Computed values

LAK + Landauer transport predicts that the asymmetric 40.5° grain boundary (5 -14 3)/(-5 -13 6) (Σ23) in fcc Cu (remark: the same calculation in r2SCAN missed its lab check) has a RA of 0.200 fΩ m², an electron reflection coefficient R (mean) of 18.5 % and a G/A (Landauer) of 0.9217 ×10¹⁵ S/m². LAK + Landauer transport gives the interface formed by the (0001) surface of hcp ruthenium and the (111) surface of fcc rhodium (the lowest in energy of 3 small samples, listed from the bottom up, strained by up to 0.3%, close-packed rows parallel, with about 50% of the atoms exchanged at random between the two interfacial planes) (remark: the same calculation in r2SCAN missed its lab check on sharp joins of pure metals; the mixing is imposed, and needn't be stable) a RA of 0.313 fΩ m², a mean probability of electron backscattering into the lower Ru for incidence from that side of 29.3 %, a mean electron reflectivity seen from the upper Rh of 46.0 % and a G/A (Landauer) of 1.202 ×10¹⁵ S/m².